Computed values

Calculations on PbSnSTe [R3m] with HSE03 yield a computed VBM–CBM gap of 0.25 eV.
Calculations on intermetallic Zr$_{3}$Nb$_{3}$Hg$_{2}$ [R$\bar{3}$] (2 + 2 superlattice) with PBEsol yield a formation energy from the elements of -0.10 eV/atom.
With PBEsol, we obtain for ordered Hf$_{0.5}$Zr$_{0.5}$V$_{2}$ [Pmma] (2 + 2 superlattice) (remark: doubtful: it relaxed to a cell whose proportions differ from the given one's by over 8%) a formation energy from the elements of 0.03 eV/atom.
Calculations on ordered InP$_{0.5}$Sb$_{0.25}$As$_{0.25}$ [Pmm2] (1 + 1 superlattice) with PBEsol yield a formation energy from the elements of -0.14 eV/atom.
Calculations on Al3Ga3P2As2Sb2 [Pm] (1 + 1 superlattice) with PBE yield an orientationally averaged effective hole mass (harmonic average) of 0.190 mₑ.
Calculations on intermetallic MnFeCo$_{2}$Ni$_{2}$ [P4mm] (1 + 1 superlattice) with MEAM (force field) yield an isotropic shear modulus μ (Hill approximation) of 69.25 GPa, an E$_{Hill}$ of 184.8 GPa, a Hill-averaged Poisson ratio of 0.334, a v$_{L}$ (polycrystal) of 5.742 km s⁻¹, a polycrystalline shear wave velocity of 2.866 km s⁻¹ and a Θ$_{D}$ (elastic) of 425.8 K.
With PBEsol, we obtain for ordered PdSi$_{0.5}$Ge$_{0.5}$ [Pmc2$_{1}$] (1 + 1 superlattice) an average DOS within approximately ±0.4 eV of the Fermi level of 0.262 states/eV per atom.
Calculations on YAlO3 [R-3c] with PBEsol yield a m$_{e}$* of 1.08 mₑ.
With HSEsol, we obtain for a nanosheet of ordered In$_{0.5}$Ga$_{0.5}$Se$_{0.5}$Te$_{0.5}$ (remark: doubtful) an E$_{vac}$ − E$_{VBM}$ of 6.43 eV.
With PBE, we obtain for a nanosheet of platinum(IV) sulfide (PtS$_{2}$) an E$_{vac}$ − E$_{CBM}$ of 4.57 eV.
With PET-OMat-S (machine-learned potential), we obtain for intermetallic CoCuAl$_{2}$ [P2$_{1}$] a bulk modulus K of 137 GPa.
Calculations on NbWGe2Si2 [Cmmm] with PBE yield a volume of 15.1 Å3/atom.